Computed values

| Crystal | Symmetry | Case | Method | Remark | Static relative permittivity |
|---|---|---|---|---|---|
| rhombohedral ordered NaSn<sub>0.5</sub>Ge<sub>0.5</sub>Cl<sub>3</sub> | R3, No. 146 | -1.5% strain along the [1-100] axis, no transverse cell relaxation | DFT (r2SCAN) | - | 5.5 |
| orthorhombic ordered In<sub>0.75</sub>Al<sub>0.25</sub>P<sub>0.75</sub>As<sub>0.25</sub> | Amm2, No. 38 | biaxially strained by +2.4% in the (010) plane, cell otherwise fixed | DFT (r2SCAN) | doubtful | 12.9 |
| tetragonal CdSiN<sub>2</sub> | I-42d, No. 122 | under 10 GPa | DFT (LDA) | - | 10.1 |
| KLiSe | P-6m2 | - | DFT (PBEsol) | - | 8.2 |
| monoclinic ordered BeZnTe<sub>0.5</sub>S<sub>1.5</sub> | Cm, No. 8 | - | DFT (PBEsol) | - | 9.2 |
| RbCdClBr2 | P21/m | +0.75% biaxial strain in the (001) plane | DFT (PBEsol) | - | 8.7 |
| tetragonal RbAuH<sub>3</sub> | I4/mmm, No. 139 | - | DFT (PBEsol) | - | 10.0 |
| rhombohedral ordered ZrPtGe<sub>0.5</sub>Si<sub>0.5</sub> | R3m, No. 160 | - | DFT (PBEsol) | - | 20.4 |